1. Ga2Zr5C3 in #166, H_i: r2SCAN interstitial hydrogen binding energy 0.31 eV, effective volume of one added hydrogen atom -1.2 Å³, change in total magnetization of the cell upon insertion of one H atom 0.00 μ_B
2. L12 scandium trialuminide in #221, spin-unpolarized: r2SCAN volume per atom 17.1 Å³ per atom
3. ordered Bi2Te2.5S0.5 in #166: r2SCAN formation energy -0.30 eV atom⁻¹
4. TiSc2O5 in #36, Bi_Ti: the study of a defect in DD-RSH-CAM (with r²SCAN's lattice and size correction) donor level below the CBM (DD-RSH-CAM) 3.22 eV, DD-RSH-CAM acceptor transition level of the defect relative to the valence band maximum 3.43 eV, DD-RSH-CAM energy separation between the deepest defect level and the nearer of the VBM and CBM 3.22 eV